{"compound": "orthorhombic FeSb2 (iron diantimonide)", "space_group": "Pnnm", "system": "(010)-oriented surface, 16.3-Å-thick slab", "method": "GGA-PBE", "surface energy [J/m2]": 0.92}
{"compound": "orthorhombic SnSi2CGe2", "space_group": "Imm2", "system": "(100)-oriented surface, 7.5-Å-thick slab", "method": "GGA-PBEsol", "surface energy [J/m2]": 1.20}
{"compound": "Ag", "space_group": "Fm-3m", "system": "(110) surface, 7.2 Å film", "method": "SCC-DFTB (tight binding)", "surface energy [J/m2]": 1.27, "experiment": "Ag (Fm-3m): mean surface energy = 1.14 J/m²"}
{"compound": "rhombohedral ordered PbS0.5Se0.5", "space_group": "R-3m", "system": "(11-20)-oriented surface, 8.6-Å-thick slab", "method": "GGA-PBEsol", "remark": "doubtful: it includes the strain energy of another functional's geometry", "surface energy [J/m2]": 0.36}